First-principles data

At the r2SCAN meta-GGA level, Ba2Pt6GaAs [R-3m] shows a DOS within ~0.2 eV of EF of 0.399 states/eV per atom. At the DFT-LDA level, the (101̄0) surface plane of InCu₂Ba [P6₃/mmc, no. 194] (film thickness 11.7 Å) (remark: doubtful) shows a DOS within ~0.2 eV of EF of 0.620 states/eV per atom.